We ran HSE on Zn2TiO4 (P4322) and found that its net magnetization is 0.00 Bohr magnetons per atom.

When Ge at infinite dilution in Ta$_5$Si$_3$N (P6$_3$/mcm) is calculated with r²SCAN, the solution energy of Ge is 0.14 eV, the E$_{sol}$(Ge) at the solubility limit is 0.14 eV and the change in supercell volume due to one Ge atom is 1.7 Å³.

When the (10-14) face of ordered Hf$_{0.5}$Zr$_{0.5}$C (R-3m) is calculated with r²SCAN (remark: on (10−14), with the saddle 0.41 eV below the gas), the H$_2$O dissociation barrier starting from the gas-phase molecule at the r2SCAN level is 0.00 eV.

We ran r²SCAN+rVV10 on rhombohedral PdAl and found that its volume per atom is 14.2 Å³/atom.

When the (103) face of Ta$_3$Os$_2$ (I4/mmm) is calculated with r²SCAN, the surface formation energy is 2.64 J m⁻².

We ran r²SCAN on BiIn$_3$Te$_2$ (I4/mmm) and found that its bulk modulus B$_0$ is 46 GPa.

When AgMo$_2$SbO$_8$ (C2/m) is calculated with r²SCAN+rVV10, the DOS effective mass of electrons m$_{de}$ is 8.46 m0, the hole DOS mass is 2.50 m0, the minimum interband spacing to the next-higher band over near-edge electron states is 0.10 eV, the smallest principal value of the conduction-band effective mass tensor is 3.86 m0, the effective electron mass m$_n$* in the direction of largest mass is 9.92 m0 and the energy separation between the CBM and the opposite-spin conduction band edge is 0.00 eV.

We ran HSE on BiSc$_3$S$_6$ (Pnma) and found that its computed band-gap energy is 2.26 eV.

When a rubidium atom occupying a cadmium lattice site in MgCdSi$_2$As$_4$ (I-4) is calculated with the study of a defect (r²SCAN, along one configuration coordinate), the full width at half maximum of the defect emission at room temperature is 0.28 eV and the defect electron-phonon coupling strength (Huang-Rhys S) is 9.6.

We ran the study of adsorption in HSE06+D4 (starting from r²SCAN's structures) on the (01-12) face of ReSbO$_6$ (R-3) and found that its HSE06-D4 E$_{ad}$ of H is -1.02 eV.

We ran r²SCAN on TiNbB$_4$ (P6/mmm) and found that its crystal density is 5.75 g cm⁻³, its energy relative to the most stable decomposition products is -4 meV per atom, its atomization energy per atom is 6.93 eV/atom and its D(E$_F$) is 0.23 per eV per atom.

We ran the study of doping limits (r²SCAN, against HSE06's band edges) on AgAs2 (P21/c) and found that its upper limit of the Fermi level under n-type doping, measured down from the CBM is 0.21 eV, its VBM-referenced Fermi energy at the hole-doping limit is -0.46 eV and its min(n-type doping limit below CBM, p-type doping limit above VBM) is -0.46 eV.